Computed values

Tl6SI4 (P4/mnc), Cl substituting for I, 1 in 16
functional: DFT (LDA)
calculated width of the largest electronic gap close to E$_F$: 1.571 eV
calculated energy gap between occupied and unoccupied states: 1.571 eV
measured: undoped Tl6SI4 (P4/mnc): band gap 2.04 eV (direct)

ordered In$_{0.75}$Al$_{0.25}$As (Pm), Cd$_\text{Al}$ (site 1 of 2), 1 in 4
functional: HISS
remark: doubtful
calculated width of the largest electronic gap close to E$_F$: 0.833 eV
total magnetic moment per cell: 1 μB

chalcopyrite CuAlTe$_2$
functional: HISS
calculated width of the largest electronic gap close to E$_F$: 2.658 eV
calculated energy gap between occupied and unoccupied states: 2.658 eV
measured: band gap 2.06 eV (approximate)

SnGe$_3$Si$_{10}$ (Cm)
functional: r2SCAN+rVV10+SOC
calculated width of the largest electronic gap close to E$_F$: 0.386 eV
calculated energy gap between occupied and unoccupied states: 0.386 eV

Ca$_2$Bi$_2$O$_7$ (Imma), As$_\text{Bi}$ (site 1 of 2), 1 in 8
functional: DFT (LDA)
calculated width of the largest electronic gap close to E$_F$: 0.240 eV
calculated energy gap between occupied and unoccupied states: 0.240 eV

KGdTe$_2$ (R$\bar{3}$m), H$_\text{i}^{0}$, 28-atom cell
functional: DFT (r2SCAN)
remark: doubtful: the run may have ended in a false, metastable or unconverged electronic or spin state
calculated width of the largest electronic gap close to E$_F$: 0.575 eV
calculated energy gap between occupied and unoccupied states: 0.575 eV

CaTiF6 (C2/m), Lu substituting for Ca, 1 in 4
functional: r2SCAN+rVV10
calculated width of the largest electronic gap close to E$_F$: 4.925 eV
calculated energy gap between occupied and unoccupied states: 0.000 eV

In2Sb2S3Te3 (R3m)
functional: HSE06+D3(BJ)
calculated width of the largest electronic gap close to E$_F$: 0.799 eV
calculated energy gap between occupied and unoccupied states: 0.799 eV